Task: estimate the PBEsol result for a (100)-oriented surface of Ag1 Cu1 F3 in Pnma (5.5 Å film) (remark: doubtful).
Answer: work function Φ 6.24 eV

Task: estimate the AM05 result for a (100)-oriented surface of Au1 Pd5 in C2/m (9.0 Å film).
Answer: work function Φ 5.22 eV

Task: estimate the OFR2 result for a (110)-oriented surface of Ir1 Pt8 in I4/mmm (17.6 Å film).
Answer: work function Φ 5.60 eV

Q: What does HISS give for a (100)-oriented surface of Cu3 In1 Se4 in I-42m (14.0 Å film)?
A: The work function Φ is 5.57 eV.

Task: estimate the HSE06 result for the (100) surface of Sc4SiSe3 in I4/mmm (8.1 Å film).
Answer: work function Φ 3.14 eV

Task: estimate the r2SCAN+SOC result for a (010)-oriented surface of Al8 Ge1 Ir2 in C2/m (7.1 Å film).
Answer: work function Φ 4.34 eV

Q: What does PBEsol give for a (10-10)-oriented surface of Ir1 Li2 Si3 in P6_3/mmc (4.3 Å film)?
A: The work function Φ is 4.04 eV.

Q: What does r2SCAN give for a (110)-oriented surface of La3 Ni2 Si3 in Cmcm (7.6 Å film)?
A: The work function Φ is 3.05 eV.

Task: estimate the PBEsol result for the (110) surface of HfTaW2Si2 in Fmm2 (4.4 Å film).
Answer: work function Φ 4.09 eV

Task: estimate the r2SCAN result for a (110)-oriented surface of Al4 Pd1 Si1 in I4_1/amd (4.2 Å film).
Answer: work function Φ 4.51 eV

Task: estimate the HISS result for a (10-10)-oriented surface of Ca1 Ge3 V1 in P6_3/mmc (10.6 Å film).
Answer: work function Φ 4.16 eV

Task: estimate the HSE03+SOC result for a (10-10)-oriented surface of Ga1 Ni4 Sb1 Zr2 in P-3m1 (10.7 Å film).
Answer: work function Φ 3.51 eV

Q: What does HISS give for a (10-10)-oriented surface of Cr1 P1 Pd1 in P-62m (10.9 Å film)?
A: The work function Φ is 4.46 eV.

Q: What does LDA give for the (010) surface of Al3B2P4As in Cm (5.3 Å film)?
A: The work function Φ is 5.36 eV.

Task: estimate the r2SCAN result for the (001) surface of ScPdIn2 in Cmcm (7.3 Å film) (remark: doubtful: the differences between the cells may be largely numerical noise or rounding).
Answer: work function Φ 4.03 eV

Task: estimate the r2SCAN result for a (100)-oriented surface of As2 La1 Ni1 in P4/nmm (4.0 Å film).
Answer: work function Φ 4.28 eV

Task: estimate the BEEF-vdW result for a (100)-oriented surface of In1 Mg2 Sn1 Sr1 in I4mm (7.0 Å film).
Answer: work function Φ 3.71 eV

Task: estimate the TASK result for a (110) film of In1 Ni1 Pd1 Y1 (about 9 Å thick, with Pb for the outermost In).
Answer: work function Φ 2.79 eV

Task: estimate the PBEsol result for a (11-20)-oriented surface of Au1 Ni1 Pd1 Sn2 in P3m1 (4.4 Å film).
Answer: work function Φ 4.67 eV

Q: What does r2SCAN give for a (010) film of Pd2 Si1 Yb1 (about 10 Å thick)?
A: The work function Φ is 3.86 eV.

Task: estimate the PBEsol result for a (100)-oriented surface of Ga2 Y1 Zn2 in I4/mmm (12.1 Å film).
Answer: work function Φ 4.16 eV

Task: estimate the TASK result for a (11-20) film of Al2 Ca1 Pt1 (about 9 Å thick (on the ordered crystal's own axes), with In for the outermost Al).
Answer: work function Φ 3.48 eV

Q: What does mBEEF give for the (10-10) surface of LaScPd2Ga2 in P-3m1 (7.7 Å film)?
A: The work function Φ is 3.76 eV.

Task: estimate the LDA result for a (10-10)-oriented surface of Ge2 In3 Ru1 Y3 in P-62m (12.5 Å film).
Answer: work function Φ 3.46 eV